Simulation summary

formula, symmetry, case, theory, remark, result
alpha-Al₂O₃, R-3c, "C at the Al position neighboring N at the O position (C_Al–N_O), charge -1, spin 1/2, about C1 symmetry, nucleus: C with 1 N at 1.38 Å and 2 O at 1.44 Å, part of the defect and with the most spin", r²SCAN on HSE06 geometries, this charge is never the stable one; in a test radical the isotropic part was over 25% off the all-electron value, ¹³C isotropic hyperfine parameter a_iso 357 MHz; b(¹³C) (where A∥ = a + 2b) 79.9 MHz
α-quartz SiO₂, -, "Sn at the Si position neighboring a vacancy on the O sublattice (Sn_Si–V_O), charge +1, spin 1/2, about C1 symmetry, nucleus: Si with 4 O at 1.60 to 1.62 Å, 3.29 Å from the atom with the most spin", DFT-HSE06, this charge is never the stable one; the isotropic part lacks core polarization, ²⁹Si isotropic hyperfine coupling constant -16.8 MHz; ²⁹Si anisotropic HFCC A_aniso (A∥ = A_iso + 2A_aniso) -1.85 MHz
amorphous phase of In-Ga-Zn-O with 4:2:3 cation stoichiometry, -, "O atom (bonded to 2 In, 1 Ga and 1 Zn at 1.93 to 2.18 Å), quenched, defect-free, sample ID 1", LAK on r²SCAN geometries, such values missed their lab check; a learned potential made the glass, ¹⁷O quadrupolar coupling constant C_Q 2.55 MHz
a free-standing (100) film of 8 cation layers cut from brookite (Pbca) TiO2, -, "indexed on a 9.2 × 5.4 × 5.1 Å cell, bare", r²SCAN+rVV10, the same calculation in HSE06 missed its lab check; the k-mesh can miss a band edge, depth of the bulk valence band maximum below the average of the two surface vacuum levels 7.99 eV
freestanding 2H-phase MoS₂ monolayer with one S atom replaced by C under 2% in-plane biaxial tension, -, -, r²SCAN+rVV10, such values missed their lab check, (0/-1) CTL above the VBM 1.17 eV; (0/-1) CTL below the CBM 0.13 eV; vacuum-referenced (0/-1) charge transition level -4.85 eV
antipolar orthorhombic (Pbca) ZrO2 with Sn on 25% of the cation sites, -, "stress-free, one quasi-random Zr24Sn8O64 cell", HSE06 on r²SCAN+rVV10 geometries, not checked against measurements, "offset of the highest occupied level from that of the polar Pca2_1 phase, aligned at the anions -0.07 eV; conduction-band-minimum shift from the polar Pca21 phase's value, anion-aligned -0.19 eV"
bond-breaking step that turns adsorbed NHNH into adsorbed NHN plus hydrogen adatom on N/Ti-terminated TiN(100), -, -, RPBE//rev-vdW-DF2, not checked against measurements, reaction energy with each species adsorbed separately 0.88 eV
the aqueous cleavage of the Ge-Ge bond of Ge(GeH3)F2-GeH3 (a cluster model of germanium) by HF2⁻, -, "3 further explicit waters, etchant at 1 mol/L, an alternative to the lowest path found, associative path", PBE0-D3(BJ)/SMD//B3LYP-D4, "this method missed its lab check; rough, as a constrained structure stands in for a saddle; ωB97M-V's barriers for Ge and SiGe are far above those from measured etch rates", maximum Gibbs energy rise from the reactants or any minimum to a later transition state at 25 °C 144.6 kJ/mol
reactant complex of the gas-phase abstraction Ru(EtCp)2 + H → Ru(cyclo[C(CH2CH2)CHCHCHCH])(EtCp) + H2, -, multiplicity: doublet, r²SCAN-D4//ωB97X-D3(BJ), not checked against measurements, relative enthalpy ΔH at 298 K (isolated reactants taken as zero) -1.0 kJ/mol
cubic Y2O3, Ia-3, "Ge on Y's site, on the 8a site with 6 O neighbours at a mean 2.28 Å", DD-RSH-CAM, the host's gap may be too wide; this method missed its lab check, (+1/-1) CTL above the VBM 4.64 eV; (+1/-1) CTL below the CBM 2.44 eV
zincblende InP, F-43m, "diffusion of the Ti_In-V_In complex, path: the lowest for long-range travel, charge -2", DFT-PBEsol, the same calculation in r2SCAN missed its lab check, "lowest principal value of the elastic dipole difference, saddle point minus orientation-averaged ground state (positive = expansive) -1.1 eV; middle principal value of the elastic dipole difference between the transition state and the orientational average of the ground state, positive for expansion 0.7 eV; ΔP_max, largest principal elastic dipole of the transition state after subtracting the orientation-averaged ground-state dipole (positive for dilatation of the crystal) 4.2 eV"
wurtzite GaN with Sc on 66.7% of the cation sites, -, "stress-free, one quasi-random Sc32Ga16N48 cell, single domain", r²SCAN+rVV10, not checked against measurements, elastic constant C11 259 GPa; elastic constant C12 179 GPa; elastic constant C13 121 GPa; elastic constant C33 154 GPa; elastic constant C44 119 GPa
near-interface Si dangling bond with one Si–Si and two Si–O back bonds in a stack of SiO₂ on Si₀.₇₅Ge₀.₂₅(110) coherently strained to Si, -, 1.4 Å into the a-SiO₂ from interface 1, DFT-r2SCAN, one site in one model; shallow levels aren't counted, most stable defect charge state with the Fermi energy at the valence-band maximum of Si₀.₇₅Ge₀.₂₅ 1 e; thermodynamically stable charge state at E_F = E_CBM in Si₀.₇₅Ge₀.₂₅ 0.00 e
Σ75 52.2° asymmetric (3 -4 0)/(2 -11 10) GB in fcc Rh with segregated C, -, "lowest-lying configuration found, 5.54 solute atoms nm⁻²", RPBE, not checked against measurements; the solute changed the boundary's structure; a lower structure may exist, "average E_seg per solute atom with respect to the preferred site in bulk Rh, negative if bound -0.56 eV"
reaction 3 Ir(s) + SiH(CH3)3(g) → Ir3Si(s) + 1/2 C(s) + 5/2 CH4(g), -, -, r²SCAN+rVV10//rev-vdW-DF2, not checked against measurements, "electronic reaction energy ΔE_r -1.91 eV; reaction free energy ΔG(T = 200 °C, p_i = 1 bar for each gas) -2.64 eV; reaction free energy ΔG(T = 300 °C, p_i = 1 bar for each gas) -2.79 eV; reaction free energy ΔG(T = 400 °C, p_i = 1 bar for each gas) -2.94 eV"
"SiH2(NEt2)2 adsorbed on Si(111), with one CH3 on each top Si atom", -, "coverage 0.65 per nm², intact", ωB97M-V//r²SCAN+rVV10, not checked against measurements, "E_slab+ads − E_slab − E_ads,free -0.64 eV"